Calculated properties

A neutral In vacancy in CaCu4In [F-43m] (24-atom cell) was studied in HSE12s, where its electronic DOS in a window of about ±0.4 eV centered on the Fermi energy equals 0.312 states/eV per atom.

Cu substituting for Mg in MgGa2Se2Te2 [P1] (1 in 5) was studied in r2SCAN, where its ΔE_sub equals 2.60 eV.

Within r2SCAN+D4, Br(Cl) (site 1 of 2) in Au1 Cl2 Cs4 H1 [#10] (1 of 8 replaced) is found to have a ΔE_sub of 0.24 eV.

Within BLYP, Au(Si) in A15 trimolybdenum silicide (1 of 8 replaced) is found to have an electronic DOS in a window of about ±0.4 eV centered on the Fermi energy of 0.500 states/eV per atom.

Within r2SCAN+rVV10, Mn2GeBr6 [C2/m] is found to have a net magnetization of 1.11 μB per atom.

Within r2SCAN, HgZnSe₂ (mercury zinc selenide) [#33] is found to have a formation enthalpy of -0.54 eV/atom.

Ag1 Cl2 I2 Li1 Tl2 [#25] was studied in BEEF-vdW, where its effective mass of electrons equals 0.92 m_0.

SrCa4Bi2O2 [Pmm2] was studied in r2SCAN, where its effective mass of electrons equals 0.20 m_0.

The (100) face of InGa₄As₅ (indium gallium arsenide) [#119] (film thickness 8.1 Å) was studied in PBEsol, where its ionization potential equals 4.88 eV.

Within TPSS, Al1 As2 In2 P1 [#119] is found to have a hole effective mass mh* harmonically averaged over directions of 0.139 m_0.

MgYPd₅P₂ (magnesium yttrium palladium phosphide) [#123] was studied in mBEEF, where its formation enthalpy equals -0.94 eV/atom.

Ti₄Ru₃ intermetallic [#148] was studied in PET-OMat-S (machine-learned potential), where its formation enthalpy equals -0.63 eV/atom.